Formula; Space group; Case; Functional; Remark; Result
a shorted capacitor of wurtzite Al0.67Sc0.33N (0001) between Ti-ended TiN(111) electrodes; -; 8 cation planes thick, ordered alloy with zigzag chains of the rarer cation, rock-salt TiN strained to fit the film, abrupt single-domain model, with Al in place of all the outermost cations at its top interface, polarized toward the top interface; LDA on r2SCAN+rVV10 geometries; "the same calculation in HSE06 missed its lab check; the electrode is strained by up to 5.6%"; "n-type Schottky barrier with polarisation pointing away from the interface 0.40 eV; electron barrier height for polarization directed toward the interface 1.33 eV; depth of the valence-band maximum below the electrode Fermi level (P away from the interface) 2.40 eV; hole barrier height for polarization directed toward the interface 1.46 eV"
4H-SiC; P6_3mc; Si-site Ge paired with a vacant C site (GeSi–VC), hk configuration, Si(h) and C(k) sites, total magnetic moment 1 μ_B for q = -1 and 0 μ_B for q = -2; hybrid DFT (HSE06); such barriers missed their lab check, and real ones can be far lower; "classical thermal barrier for electron capture from the 1D configuration-coordinate model, starting charge state -1 0.04 eV; Marcus barrier height for electron trapping at the defect with charge -1 0.03 eV; activation barrier for capture of a hole at charge -2, Marcus model 1.69 eV"
gas-phase protolysis Ti(N(CH3)2)3Cp + HCOOH → Ti(N(CH3)2)2(HCOO)Cp + HN(CH3)2; -; -; ωB97X-D3(BJ); -; "entropy of the singlet transition state for step 2 of 2 relative to the separated reactants at 298 K and 1 bar -209.3 J/(mol K); zero-point vibrational energy (ZPVE) of the transition state relative to the separated reactants for singlet step 2 of 2 13.8 kJ mol⁻¹"
aqueous cleavage of the Si-Si bond of SiF-Si across the dimer of a nine-atom cage cut from Si(100) and capped with H (a cluster model of silicon) by water; -; in neat water with 3 additional explicit waters, associative route; PBE0-D3(BJ)/SMD//B3LYP-D4; this method missed its lab check; "ΔG‡ at 25 °C (maximum rise in G from the reactants or any prior minimum) 72.0 kJ mol⁻¹; log₁₀(k_TST/s⁻¹) per bond (pure H₂O, 25 °C) 0.2"
aqueous Al-P scission with H3PO4 as the etching species (AlCl2(H2O)-PH2 cluster for AlP); -; with 3 extra explicit water molecules and 1 M etchant, route where the new group first attaches to the metal; LC-ωPBE-D3(BJ)/SMD//B3LYP-D4; "this method missed its lab check; the vibrations don't confirm a saddle; the metal has fewer neighbors than in many solids, so may react far more easily than its film; the metal may hold too few waters; ωB97M-V's barriers on metals are below measured ones"; "ΔG‡ at 25 °C (maximum rise in G from the reactants or any prior minimum) 41.7 kJ mol⁻¹; log10 of the reaction rate per bond in 1/s from the Eyring equation at 25 °C with 1 M etchant 5.5"
m-HfO2 (001) slab in vacuum (P21/c, 6 cation layers); -; bare 2×1 supercell of 53 Å² with 1 Mg substituting for Hf and 1 O vacancy, dopants in cation layer 2 from the surface; PBEsol on r2SCAN+rVV10 geometries; not checked against measurements; "Mg solution energy with rocksalt MgO as source and monoclinic HfO2 as sink 0.953 eV per Mg; change in the vacuum level difference across the slab relative to the undoped slab (surface closer to the dopants minus surface farther away) 0.47 eV"
CH2CC on the mixed hafnium/nitrogen-terminated HfN (100) surface; -; -; optB88-vdW//rev-vdW-DF2; the same calculation in rev-vdW-DF2 missed its lab check; formation energy (reference species: CH4(g), H2(g)) 3.60 eV
cubic Y2O3; Ia-3; Si on Y's site next to interstitial H, charge 0, C3 symmetry, atom: the defect's Si, with 1 H and 3 O as neighbours; DFT (r2SCAN); the structure may be metastable in r2SCAN; "Einstein wavenumber ν̃_E in the stiffest direction with the remaining atoms held fixed 605 cm^-1; single-atom vibrational frequency along the axis of intermediate stiffness with all other atoms frozen 580 cm^-1; single-atom vibrational frequency in the softest direction with all other atoms frozen 579 cm^-1"
m-ZrO2 (001) slab in vacuum (P21/c, 6 cation layers); -; 2×1 cell, bare, 2 Gd and 1 V_O per 54 Å² cell with Gd substituted for Zr, dopants in the middle layers; r2SCAN+rVV10; "not checked against measurements; includes the doped film's leaving its phase"; "dissolution energy of bixbyite Gd2O3 with displaced host cations forming monoclinic ZrO2 0.102 eV per Gd; absolute value of the change in the vacuum potential jump on dopant incorporation 0.02 eV"
reaction HCOOH* → HCO* + OH* on Rh(111) precovered with 2.5 Me-amd per nm²; -; 1.57 nm² cell, Me-amd: N,N'-dimethylacetamidinate; harmonic transition-state theory on optB88-vdW//rev-vdW-DF2; "the same calculation in rev-vdW-DF2 missed its lab check on clean surfaces' barriers; the barrier may be too high, as the path starts above the reactants' lowest state"; "decadic logarithm of the forward rate coefficient in s⁻¹ at 200 °C 5.6; decadic logarithm of the forward rate coefficient in s⁻¹ at 300 °C 6.5; decadic logarithm of the forward rate coefficient in s⁻¹ at 400 °C 7.2; log10 of the reverse rate constant in s⁻¹ at 300 °C, per site at unit coverages 7.5"
hydroxylated monoclinic ZrO2(-111) surface (4.5 bridging OH/nm²); -; "C atom (bonded to H and 2 C; one of 4 alike) of intact adsorbed HfCp2Cl2, adsorption density 0.75 nm⁻²"; r2SCAN ΔSCF on r2SCAN+rVV10 geometries; "its lab check passed, but had no case like this; partly dissociated, with a bond stretched by over 18%; at best metastable, as a reacted form is lower; a bond of the surface opens"; EB(C 1s) (adsorbate-free surface E_vac = 0, calibrated to one experimental line) 288.23 eV
CH2CHCH(ad) → CH2CCH(ad) + H(ad) on Al/Rh-terminated RhAl(110) precovered with Al(CH3) at 5.9 × 10¹⁴ cm⁻²; -; lateral cell area: 1.01 nm²; RPBE//rev-vdW-DF2; "the barrier may be far too high, as the path may not begin at the reactant's lowest pose; the layer rearranges into a higher form than its reference, and a lower one may exist; only an estimate, as no saddle converged"; TS energy shift, covered minus clean surface, gas-referenced 2.26 eV
o-HfO2; Pca2_1; Hf-site Ti paired with Hf-site Zr (TiHf–ZrHf), charge -2, spin 1, about C1 symmetry, nucleus: Ti with 7 O at 2.15 to 2.40 Å, part of the defect and with the most spin; hybrid DFT (HSE06); "transition-metal guests' couplings missed their lab check; the electron may be partly the host's own; the orbital term is left out, and may be large"; dipolar hyperfine constant T for ⁴⁷Ti (A∥ = a_iso + 2T) -1.86 MHz
diamond-cubic Ge; Fd-3m; substitutional Bi paired with substitutional S (BiGe–SGe), at the experimental lattice parameters, charge state -1; DFT (r2SCAN); "such values missed their lab check; one k-point can split like atoms by about 0.3 eV"; "initial-state ΔBE(Ge 2p) vs. defect-free crystal (single atom at r = 2.5 Å from defect center) -0.78 eV; initial-state Ge 2p core-level binding-energy shift relative to the perfect crystal, averaged over 2 atoms 2.7 Å from the defect center 0.13 eV; initial-state ΔBE(Ge 2p) vs. defect-free crystal (single atom at r = 3.7 Å from defect center) -0.37 eV; initial-state Ge 2p core-level binding-energy shift relative to the perfect crystal, averaged over 2 atoms 3.9 Å from the defect center -0.25 eV; initial-state Ge 2p core-level binding-energy shift relative to the perfect crystal, averaged over 2 atoms 4.0 Å from the defect center -0.13 eV; initial-state ΔBE(Ge 2p) vs. defect-free crystal (single atom at r = 4.1 Å from defect center) -0.24 eV"
reactant complex of the gas-phase ligand exchange MoCl5 + Al(N(CH3)2)3 → Mo(N(CH3)2)Cl4 + Al(N(CH3)2)2Cl; -; doublet state; PBE0-D3(BJ)//ωB97X-D3(BJ); not checked against measurements; ΔH(298 K) relative to separated reactants -62.2 kJ mol⁻¹
amorphous In-Ga-Zn oxide (In:Ga:Zn = 1:3:6); -; "O atom (bonded to 1 Ga and 3 Zn; 3.16 Å from the defect) at an O vacancy holding one H (charge +1; as H on metal; the missing O was bonded to 4 Zn; nearest metals Zn at 1.8 Å, Zn at 2.1 Å, Zn at 2.7 Å, Zn at 2.8 Å and Ga at 3.5 Å)"; LAK on r2SCAN geometries; "such values missed their lab check; a learned potential made the glass"; NQCC C_Q for ¹⁷O 0.85 MHz
amorphous In-Ga-Zn-O (In:Ga:Zn = 2:1:1); -; "In atom (neighbours O at 2.07, 2.11, 2.11, 2.18 and 2.31 Å; nearest metal In at 3.27 Å; 2.18 Å from the defect) at an O vacancy (charge +2; the missing O was bonded to 3 In and 1 Zn; nearest metals In at 2.2 Å, In at 2.4 Å, In at 2.4 Å, Zn at 2.9 Å and Ga at 3.5 Å)"; HSE06 on r2SCAN geometries; "such values missed their lab check, which had only other elements; a learned potential made the glass; includes a lasting rearrangement of the glass"; "C_Q (e²qQ/h) of ¹¹⁵In -290 MHz; quadrupolar asymmetry parameter ηQ 0.75"
the reaction Ni(CH2CHCH2)(Cp)* → Ni(CH2CHCH)(Cp)* + H* on Ni/Si-terminated NiSi(111) precovered with 2.6 H per nm²; -; 1.16 nm² cell; harmonic transition-state theory on rev-vdW-DF2; "this method missed its lab check on clean surfaces' barriers; the surface itself rearranges; the layer rearranges into a higher form than its reference, and a lower one may exist; may be too fast, as any rise to the separated fragments isn't counted"; common logarithm of the reaction probability per surface collision from the gas phase at 300 °C, layer blocking not included -3.9
zinc-blende SiGe; -; vacant Ge site paired with an O interstitial defect (Va_Ge–O_i), an ordered alloy, charge 0, C2v symmetry, atom: the defect's O, with 2 Si as neighbours; DFT (r2SCAN); -; "maximum eigenvalue of the atom's 3×3 on-site Hessian block (all other atoms frozen) 33.5 eV/Å²; on-site force constant along the intermediate principal axis (all other atoms fixed) 4.86 eV/Å²; self-force constant along the softest principal axis with the rest of the lattice frozen 2.68 eV/Å²"
CO precursor or reactant on an unpassivated monoclinic WO3(001) surface; -; undissociated, 0.92 molecules/nm²; r2SCAN+rVV10; -; "adsorbate net charge from Bader analysis 0.06 e; vacuum-level change caused by the adsorbate -0.24 eV"
ZB GaAs; -; W interstitial defect (W_i), charge +1, spin 1/2, about C3v symmetry, nucleus: Ga with 4 As at 2.37 to 2.48 Å and 1 W at 2.74 Å, 2.74 Å from the atom with the most spin; hybrid DFT (HSE06); the isotropic part lacks core polarization; "⁶⁹Ga isotropic hyperfine coupling -121 MHz; ⁶⁹Ga anisotropic hyperfine parameter b (A∥ = a + 2b) 2.34 MHz"
cubic BN; -; B-site Nb (NbB); r2SCAN with HSE06 band edges; -; "most positive stable charge state 2 e; lowest stable charge state 0.00 e"
V substituting for Ti in amorphous Ti35Al15N50; -; average over sites; RPBE on r2SCAN geometries; "not checked against measurements; a learned potential made the glass; sites were chosen for an easy hop of the host's atom"; Em (hop into adjacent Ti vacancy) 0.79 eV
the fourth transition state in the aqueous cleavage of the Si-N bond of Si(OH)F2-NHSiH3 (a cluster model of silicon nitride) by HF2⁻ with NH4⁺; -; "3 further explicit waters, etchant at 1 mol/L, its parts already together, associative path; at this point: Si-N breaks and H transfer"; B3LYP-D4/C-PCM; -; "Si–N distance to the leaving group 2.908 angstrom; imaginary frequency (absolute value) 82 cm^-1"
a-SiO2 functionalized with OH at 4.1 groups/nm²; -; "surface O atom (bonded to Si, and to Al of the adsorbate; 0.7 Å below the adsorbate-free surface's top heavy atom; one of 2 alike) beside the adsorbed product of the step O-H* + (O)2AlMe* → (O)3Al* + CH4 (earlier: AlMe3 monomer binds at O-H and loses Me as CH4, then the grafted group loses Me as CH4 to another O-H), adsorption density 0.69 nm⁻²"; r2SCAN ΔSCF on r2SCAN+rVV10 geometries; "its lab check passed, but had no case like this; one small patch, and a learned potential made the glass; the surface is metastable, as it has a lower form; the product may have lower forms"; "EB(O 1s) (adsorbate-free surface E_vac = 0, calibrated to one experimental line) 537.95 eV; O 1s chemical shift referenced to the substrate's own O 1s line -0.25 eV; initial-state contribution to the O 1s core-level shift relative to the substrate peak -0.25 eV; final-state contribution to the O 1s core-level shift relative to the substrate peak 0.00 eV"
GaN(10-10) with one NH2 adsorbed at each top-layer Ga site and one H at each top-layer N site; -; "C atom (in CH5GaN; bonded to 3 H and Ga) of the adsorbed product of the step N-GaMe2* + NH3 → N-GaMe(NH2)* + CH4 (earlier: GaMe3 binds at N-H and loses Me as CH4), adsorption density 1.01 nm⁻²"; r2SCAN ΔSCF on r2SCAN+rVV10 geometries; "its lab check passed, but had no case like this; the product may have lower forms"; EB(C 1s) (adsorbate-free surface E_vac = 0, calibrated to one experimental line) 288.16 eV
interstitial O atom close to the interface of a-Al2O3 with bixbyite-type In2O3(001); -; 0.4 Å into the amorphous Al2O3 from interface 2, bonded to 2 Al + 1 In at charge +2, bonded to 4 Al at charge -2, Fermi level at the VBM of bixbyite In2O3, against O2 molecules; hybrid DFT (HSE06); "one site in one model; the defect moves or rebonds away from this site; its depth differs with its charge; not checked against measurements"; "defect formation energy E_f for q = +1 0.21 eV; defect formation energy E_f for q = -1 3.82 eV"
tetragonal La5Cu4As4O4Cl2; I4/mmm; geometry optimized at the r²SCAN level; DFT (r2SCAN); -; "ballistic conductance per unit area across the (001) plane 0.000467 ×10¹⁵ S/m²; ballistic conductance per unit area across the (100) plane 0.175 ×10¹⁵ S/m²; ballistic conductance per unit area across the (110) plane 0.154 ×10¹⁵ S/m²; ballistic conductance per unit area across the (101) plane 0.174 ×10¹⁵ S/m²; ballistic conductance per unit area across the (111) plane 0.153 ×10¹⁵ S/m²"
hexagonal La2O3; P-3m1; La-site vanadium, total spin moment of 0 μB in the +2 charge state and 1 μB in the +1 charge state; HISS; this method missed its lab check; "(+/2+) CTL above the VBM 2.55 eV; (+/2+) CTL below the CBM 3.35 eV"
amorphous In-Ga-Zn-O (In:Ga:Zn = 3:1:2); -; "H atom (neighbours Zn at 1.67 Å (which has 3 O), In at 1.96 Å (5 O); nearest O at 2.42 and 2.65 Å) at an O vacancy holding one H (charge -1; as H on metal; the missing O was bonded to 1 In and 2 Zn; nearest metals Zn at 1.8 Å, In at 1.9 Å, Zn at 1.9 Å, In at 3.1 Å and Ga at 3.5 Å)"; DFT (r2SCAN); "such values missed their lab check, which had only other elements; a learned potential made the glass; it may ionize in a larger cell; metals trap two of the electrons, and in HSE06 such forms are almost never as stable as charge +1; the sign means little, as η is near 1"; "²H quadrupole coupling constant C_Q 0.039 MHz; quadrupolar asymmetry parameter ηQ 0.90"
zinc-blende InP; F-43m; In-site Mg paired with In-site Si (MgIn–SiIn), charge 0, Cs symmetry, local vibrational mode: the 6th highest of 12 found about its light atoms; DFT (r2SCAN); "further local modes may be missing; may lie within the host's longitudinal optical band"; "fractional contribution of the defect's magnesium atom to the kinetic energy of the mode 0.16; squared amplitude of the normalized mass-weighted eigenvector on a P atom 2.28 Å from the defect Si 0.12; mode kinetic energy fraction on the larger contributor of 2 nearby P atoms 0.11; squared amplitude of the normalized mass-weighted eigenvector on a nearby P atom (smaller value of 2 such atoms) 0.10; squared amplitude of the normalized mass-weighted eigenvector on a P atom 2.31 Å from the defect Si 0.09; squared amplitude of the normalized mass-weighted eigenvector on a P atom 2.54 Å from the defect Mg 0.06"
amorphous InGaZnO4 with 6.9 OH per nm²; -; "band of the symmetric In-O stretch of OH bonded to In and Zr (mixed with the Zr-O stretch of OH bonded to In and Zr; antisymmetric Zn-O stretch of O bonded to two Zn and Zr; one mode per cell) at the reacting site after the step O-ZrCl3* + H2O → O-ZrCl2(OH)* + HCl (earlier: ZrCl4 binds at O-H and loses Cl as HCl), 1.2 nm² cell"; DFT (PBEsol); "not checked against measurements; one small patch, and a learned potential made the glass; other bonds also changed, which the equation doesn't show; the product may have lower forms; less sure, as it couples to atoms that were held; rough, from few k-points"; in-plane IR intensity per cell (x + y) 230 km/mol